Crystal & Space group & Case & Functional & Remark & Valence band maximum below the vacuum level [eV] & experiment \\
\hline
ScWO4(131) & Cmmm & terminated by O over O and ScW, from the bulk band edges & r2SCAN+U & - & 5.31 & - \\
MnCrO4(011) & Cmcm & terminated by 4 O over Cr, from the bulk band edges & r2SCAN+U & - & 6.53 & - \\
BaTi4O9 & Pmmn & (011) surface, ending in BaO over O, from the bulk band edges & DFT-HSE06 & - & 6.60 & - \\
Bi2Pt2O7(110) & Fd-3m & terminated by 2 O over BiPt, from the bulk band edges & DFT-r2SCAN & - & 5.22 & - \\
LaAlO3(121) & Imma & terminated by 2 O over O, from the bulk band edges & DFT-r2SCAN & - & 6.74 & - \\
CsNO3 & P31 & (10-10) surface, ending in O over O and O, from the bulk band edges & DFT-HSE06 & - & 7.23 & - \\
K2Y4Cu4Se9(001) & C2/m & terminated by Se over Y, from the bulk band edges & DFT-r2SCAN & - & 5.07 & - \\
α-Sr2Cu(BO3)2(10-1) & - & terminated by O (out of BO) over Sr, B (out of BO) and O, from the bulk band edges & DFT-r2SCAN & - & 4.56 & - \\
ordered ZnTe0.8Se0.2(10-10) & P3m1 & terminated by Zn5Te5 over Zn5Te3Se2, from the bulk band edges & r2SCAN+rVV10 & - & 5.33 & - \\
Lu6Ge4O17(001) & P2/c & terminated by Lu over O and O, from the bulk band edges & DFT-HSE06 & - & 6.37 & - \\
FeB4O7(10-1) & P2_1/m & terminated by O over B, from the bulk band edges & r2SCAN+U & - & 8.23 & - \\
Bi2TeO6(131) & Cmce & terminated by 2 O over 3 O, from the bulk band edges & DFT-HSE06 & - & 7.47 & - \\
Y3Si2O8Cl(010) & Pnma & terminated by a half layer of YCl over O, from the bulk band edges & DFT-r2SCAN & - & 6.35 & - \\
Sr2MnZrS5(010) & Cmc2_1 & terminated by a half layer of S over MnS, from the bulk band edges & DFT-r2SCAN & - & 6.17 & - \\
BaCu2Te2(001) & Pnma & terminated by Ba over Te, from the bulk band edges & DFT-HSE06 & - & 3.36 & - \\
Sr14Al8Ge3(10-11) & R-3 & terminated by a half layer of Sr over Al, from the bulk band edges & DFT-r2SCAN & - & 2.97 & - \\
CoSO4(110) & Pnma & terminated by O over O, from the bulk band edges & DFT-HSE06 & - & 8.86 & - \\
MoO3 & Pna21 & (100) surface, ending in O over half a plane of O and Mo, from the bulk band edges & DFT-r2SCAN & - & 8.56 & MoO3 (Pnma): ionisation energy 9.5 eV \\
BaAl2O(BO3)2(10-14) & R32 & terminated by AlO over O, from the bulk band edges & DFT-r2SCAN & - & 6.48 & - \\
SrRh2(P2O7)2(-112) & P-1 & terminated by O over a half layer of O and O, from the bulk band edges & DFT-r2SCAN & - & 6.77 & - \\
TlTmTe2(10-14) & R-3m & terminated by Te over TlTm, from the bulk band edges & r2SCAN+rVV10 & 4f levels left out & 4.01 & - \\
Sr2MgGe2O7(101) & P-42_1m & terminated by O (out of GeO) over Sr, O, O, Ge (out of GeO) and O, from the bulk band edges & DFT-r2SCAN & - & 6.53 & - \\
12R-Cs2NaAlF6(0001) & - & terminated by a half layer of Na over CsF3, from the bulk band edges & DFT-r2SCAN & - & 5.64 & - \\
LaAs2 & P21/c & (12-1) surface, ending in La over LaAs3, from the bulk band edges & DFT-HSE06 & - & 3.71 & - \\
LiH2PO3(010) & Pna2_1 & terminated by H over H (out of Li2H2), PO, O, O, H, Li2H (out of Li2H2) and O, from the bulk band edges & DFT-HSE06 & - & 7.65 & - \\
LuV2O6(001) & P-1 & terminated by O over O and V, from the bulk band edges & r2SCAN+U & - & 5.79 & - \\
ordered Cd0.5Zn0.5Se(101) & I-42d & terminated by a half layer of Se over Zn, from the bulk band edges & r2SCAN+rVV10 & - & 6.48 & - \\
AsS2 & P21 & (21-2) surface, ending in 2 S over half a plane of As4S6, S, AsS (out of AsS2) and AsS, from the bulk band edges & DFT-HSE06 & - & 6.08 & - \\
LiHSO4(011) & P2_1/c & terminated by HO over O, from the bulk band edges & DFT-HSE06 & - & 9.11 & - \\
Ca2MnTa2O8(100) & C2/c & terminated by a half layer of Mn over O, from the bulk band edges & DFT-HSE06 & - & 5.84 & - \\
Na2Pr4O2Cl9(10-1) & P2_1/m & terminated by 2 Cl over Cl, from the bulk band edges & DFT-r2SCAN & 4f levels left out & 3.86 & - \\
HfSe2(0001) & R-3m & terminated by Se over Hf, from the bulk band edges & r2SCAN+rVV10 & - & 5.86 & - \\